[HSE06] wurtzite AlN [P63mc], Ti on Al's site next to Zr on Al's site, charge 0, spin 1, about Cs symmetry, nucleus: Al with 4 N at 1.86 to 1.89 Å, 5.46 Å from the atom with the most spin, mean of 2 alike (remark: the ground state is unsure): ²⁷Al quadrupolar coupling constant = -2.07 MHz, EFG asymmetry parameter η = 0.73, spin-up minus spin-down electron count in the atom's Voronoi cell = 0.004 electrons, s-orbital spin population in the atom's PAW sphere = 0.001 electrons, p-projected spin magnetization within the atom's PAW sphere = 0.002 electrons